Computed values

At the r2SCAN level, ordered PbS0.6Te0.4 [R-3m] shows a calculated lowest direct bandgap of 0.713 eV.
At the r2SCAN level, a (001)-oriented surface of BiScO4 [P2/c] (8.0 Å thick layer) shows a calculated lowest direct bandgap of 0.988 eV.
At the HSE12s level, CsMgBi [P4/nmm] shows a calculated lowest direct bandgap of 1.145 eV.
According to HSEsol, a (11-20)-oriented surface of LuLiTe2 [P-3m1] (8.4 Å thick layer) has a calculated lowest direct bandgap of 2.460 eV.
At the HSEsol level, a slab model of the (110) surface of LaCN2F (≈13-Å-thick layer, indices in the ordered crystal's lattice basis) shows a calculated lowest direct bandgap of 4.372 eV.
According to HSE12, a 2D slab of ordered Sn0.5Ge0.5Se2 [C2/c] (1-layer) has a calculated lowest direct bandgap of 1.415 eV.
According to HSE06, a (11-20)-oriented surface of AcCsS2 [R3m] (4.4 Å thick layer) has a calculated lowest direct bandgap of 3.343 eV.
At the TASK level, a sheet of GeBi2Se4 [R-3m] (1 layer) shows a calculated lowest direct bandgap of 1.696 eV.
At the HSE12 level, Bi2PdCs2 [Cmcm] shows a calculated lowest direct bandgap of 1.462 eV.
At the BEEF-vdW level, a (100)-oriented surface of TiAg2MgS4 [I-4] (14.1 Å thick layer) shows a calculated lowest direct bandgap of 1.215 eV.
According to HSE06, a (110)-oriented surface of CoLiNa2H6 [Fm-3m] (7.4 Å thick layer) has a calculated lowest direct bandgap of 4.085 eV.
At the HSE06 level, a (100)-oriented surface of ordered InP0.5Sb0.5 [C2] (10.9 Å thick layer) shows a calculated lowest direct bandgap of 1.282 eV.
At the SG4 level, a (010)-oriented surface of NiZr2S4 [Cm] (7.3 Å thick layer) shows a calculated lowest direct bandgap of 0.572 eV.
At the HISS level, GaSe2 [P-1] shows a calculated lowest direct bandgap of 1.695 eV.
According to r2SCAN+SOC, a (11-20)-oriented surface of LuFrS2 [R-3m] (4.0 Å thick layer) has a calculated lowest direct bandgap of 3.289 eV.
According to N12-SX, a (11-20)-oriented surface of AcNaTe2 [R-3m] (9.4 Å thick layer) has a calculated lowest direct bandgap of 2.540 eV.